- ruthenium(0001) carrying a quarter monolayer of oxygen in hcp hollows, (2×2), band of the umbrella of CH3 bonded to Pt (2 modes per cell) at the reacting site after the step Pt(MeCp)Me3 → Pt(MeCp)Me2* + Me*, 1.0 nm² cell: r2SCAN+rVV10 (remark: such values missed their lab check in r2SCAN+rVV10; the product may have lower forms) harmonic wavenumber (intensity-weighted mean) 1233 cm-1, harmonic wavenumber with D in place of H 938 cm-1
- hafnon (hafnium silicate), vacancy–F defect pair (V_{Hf}–F_{O}), charge -1, C1 symmetry, local vibrational mode: the 2nd highest of 3 found about its light atoms, mainly a stretch of Si-O, in a phonon gap: RPBE at r2SCAN's lattice (remark: its lab check passed, but had no case like this) harmonic wavenumber 761 cm-1
- amorphous InGaZnO4 surface with 6.9 OH groups per nm², band of the torsion of OH bonded to Ga (one mode per cell) at the reacting site before the step O-H* + O-AlMe2* → (O)2AlMe* + CH4 (earlier: AlMe3 monomer binds at O-H and loses Me as CH4), 1.2 nm² cell: r2SCAN+rVV10 (remark: such values missed their lab check in r2SCAN+rVV10; one small patch, and a learned potential made the glass; noisy force constants) harmonic wavenumber 398 cm-1, harmonic wavenumber with D in place of H 291 cm-1
- OH-terminated α-cristobalite SiO2(101) with 4.9 single Si-OH groups per nm², band of the Hf-O stretch of OH bonded to Hf (the 3rd highest in wavenumber of 3 such; one mode per cell) at the reacting site after the step O-Hf(C5H5)(OH)2* + H2O → O-Hf(OH)3* + CpH (earlier: HfCp(NMe2)3 binds at O-H and loses NMe2 as HNMe2, then H2O replaces the grafted group's NMe2 with OH, releasing HNMe2 (twice)), 1.6 nm² cell: r2SCAN+rVV10 (remark: such values missed their lab check in r2SCAN+rVV10; the product may have lower forms; less sure, as it couples to atoms that were held) harmonic wavenumber 574 cm-1
- monoclinic hafnium oxide, H–La defect pair (H_{i}–La_{Hf}), charge 0, C1 symmetry, local vibrational mode: the highest of 2, mainly a stretch of O-H: PBEsol at r2SCAN's lattice harmonic wavenumber 3272 cm-1
- clean Ge(001)-2×1, band of the symmetric Si-Cl stretch of Cl bonded to Si (one mode per cell) at the reacting site after the step SiH2Cl2(g) → SiHCl2* + H* (at the two atoms of one dimer (bare Ge and bare Ge)), 2.6 nm² cell: r2SCAN+rVV10 (remark: the product may have lower forms) harmonic wavenumber 516 cm-1, harmonic wavenumber with D in place of H 501 cm-1
- H-terminated Si(100)-(2×1) (one H per dimer atom), band of the bend of CH bonded to two C (mixed with the C-C stretch of CH bonded to two C; the 2nd highest in wavenumber of 7 such; one mode per cell) at the reacting site after the step Si-H* + CoCp2 → Si-C5H5* + CoH(C5H5), 1.2 nm² cell: r2SCAN+rVV10 (remark: the product may have lower forms) harmonic wavenumber 1309 cm-1
- clean Ir(111) surface, band of the bend of OH bonded to two Ir (2 modes per cell) at the reacting site before the step OH* → O* + H* (earlier: OH is adsorbed alone), 1.0 nm² cell: DFT-PBEsol (remark: such values missed their lab check in r2SCAN+rVV10) harmonic wavenumber (intensity-weighted mean) 718 cm-1
- (0001)-oriented β-Si3N4 with 6.0 NH2 and 6.0 NH surface species per nm², band of the antisymmetric Si-N stretch of NH bonded to two Si (one mode per cell) at the reacting site after the step N-H* + MoCl5 → N-MoCl4* + HCl, 1.5 nm² cell: r2SCAN+rVV10 (remark: such values missed their lab check in r2SCAN+rVV10; other bonds also changed, which the equation doesn't show; the product may have lower forms; less sure, as it couples to atoms that were held) harmonic wavenumber 937 cm-1
- α-Al2O3(0001) (hydroxylated, bridging OH: 15.3 nm⁻²), band of the C-H stretch of CH bonded to two C and Ru (4 modes per cell) at the reacting site after the step O-H* + Ru(EtCp)2 → O-Ru(EtCp)* + EtCpH, 1.4 nm² cell: DFT-PBEsol (remark: such values missed their lab check in r2SCAN+rVV10; the product may have lower forms) harmonic wavenumber (intensity-weighted mean) 3116 cm-1
- bare GaAs(110), band of the symmetric Mo-O stretch of O bonded to Ga and Mo (one mode per cell) at the reacting site after the step MoO2Cl2 → MoO2Cl* + Cl*, 1.4 nm² cell: r2SCAN+rVV10 (remark: the product may have lower forms) harmonic wavenumber 880 cm-1
- gallium nitride (GaN), Na-on-Ga substitution, charge +1, C3v symmetry, local vibrational mode: the highest of 3, 2-fold degenerate, in a phonon gap: DFT-r2SCAN (remark: its lab check passed, but had no case like this; the ground state's spin is unsure) harmonic wavenumber 479 cm-1, harmonic wavenumber (from the fewer displacements used to compare functionals) 481 cm-1
- 4H-silicon carbide, F–B defect pair (F_{i}–B_{C}), 4H polytype, charge +2, Cs symmetry, local vibrational mode: the highest of 2, mainly a stretch of F-B: HSE06 at r2SCAN's lattice harmonic wavenumber 1090 cm-1
- zinc-blende CdTe [F-43m], As on Te's site next to Cl on Te's site, charge 0, Cs symmetry, further mode above the host's phonon bands: the 3rd highest of 3, largest on an As with 4 Cd as neighbours: DFT-r2SCAN (remark: the structure may be metastable in r2SCAN) harmonic wavenumber 200 cm-1
- hexagonal lanthanum oxide, Y–Al defect pair (Y_{La}–Al_{La}), charge 0, C1 but nearly Cs symmetry, local vibrational mode: the 2nd highest of 4, mostly of atoms other than the defect's Al: HSE06 at r2SCAN's lattice (remark: its lab check passed, but had no case like this) harmonic wavenumber 685 cm-1
- bare Rh(111), band of the antisymmetric deformation of CH3 bonded to Al and Rh (one mode per cell) at the reacting site after the step AlMe3 → AlMe2* + Me*, 1.0 nm² cell: r2SCAN+rVV10 (remark: such values missed their lab check in r2SCAN+rVV10; the product may have lower forms) harmonic wavenumber 1397 cm-1, harmonic wavenumber with D in place of H 1018 cm-1